Calculated properties

ωB97X-D3(BJ) gives the abstraction reaction ZrCl4 + H → ZrCl3 + HCl in the gas phase an activation entropy at 298 K and 1 bar (from separated reactants, doublet path) of -71.7 J/(mol K) and a zero-point contribution to the activation enthalpy (from separated reactants, doublet path) of 12.6 kJ/mol.

r²SCAN gives the Σ5 (110)/(7-10)[001] asymmetric tilt grain boundary in bcc Nb (remark: not checked against measurements) a work of cleaving the perfect crystal on the boundary's planes of 4.70 J/m².

rev-vdW-DF2 gives the reaction CHNCHC* → CCHNC* + H* on Co/Si-terminated CoSi(100) (remark: this method missed its lab check) an activation barrier from the adsorbed reactant of 0.99 eV.

optB88-vdW//rev-vdW-DF2 predicts that the elementary step CH3CH* + O* → CH3C* + OH* on Ni(111) (remark: not checked against measurements) has a reaction energy (each species adsorbed separately) of -0.43 eV.

LAK on r²SCAN geometries gives an O atom (bonded to 2 In and 1 Ga; 3.18 Å from the defect) at interstitial H (charge +1; as a hydroxyl; nearest metals In at 2.7 Å, Ga at 2.7 Å, In at 2.8 Å, In at 2.8 Å and Ga at 3.2 Å) in In-Ga-Zn oxide (amorphous, 4:2:3 metal atomic ratio) (remark: such values missed their lab check; a learned potential made the glass; the sign means little, as η is near 1) a quadrupole coupling C_Q of ¹⁷O of 2.93 MHz.

r²SCAN-D4//PBE0-D3(BJ) predicts that the gas-phase reaction [CuBr]2 → 2 CuBr (remark: not checked against measurements) has a dissociation enthalpy at 298 K of 235.1 kJ/mol.

transition-state theory on HSE06-D3(BJ)//r²SCAN+rVV10 with a ωB97M-V cluster correction gives the etch step (*Si)Si(OH)3 + H2O(g) → *SiH + Si(OH)4(g) (H2O breaking the last Si-Si back bond; once the site has reacted with 2 H2O) on (2×1) Si0.5Ge0.5(100) with one hydrogen atom chemisorbed on each atom of the surface dimers (cleaving the 2.36 Å bond of the Si initially bound to O (1.63, 1.64, 1.65 Å) and a second Si (2.36 Å), 1.22 nm² slab cell) (remark: r2SCAN+rVV10 missed its lab check on barriers; one random arrangement of the alloy) a log10 of the rate of crossing the barrier in s⁻¹ (from the gas at 1 Torr, per free site, 25 °C) of -17.1, a log10 of the rate of crossing the barrier in s⁻¹ (from the gas at 1 Torr, per free site, 250 °C) of -9.2, a log10 of the rate of crossing the barrier in s⁻¹ (from the gas at 1 Torr, per free site, 600 °C) of -4.8, a log10 of the rate constant of crossing the barrier in s⁻¹ (from the adsorbed state, 25 °C) of -13.1, a log10 of the rate constant of crossing the barrier in s⁻¹ (from the adsorbed state, 250 °C) of -2.6 and a log10 of the rate constant of crossing the barrier in s⁻¹ (from the adsorbed state, 600 °C) of 3.0.

ωB97M-V/C-PCM//B3LYP-D4 predicts that SiF2(NH2)(N(SiH3)2) + H2O → SiF2(OH)(NH2) + SiH3(NHSiH3) (in water) (undissociated solutes at 1 mol L⁻¹ in pure water, no explicit solvent molecules) (remark: checked against only a few measurements) has a Gibbs energy of reaction at 25 °C of -44.8 kJ/mol.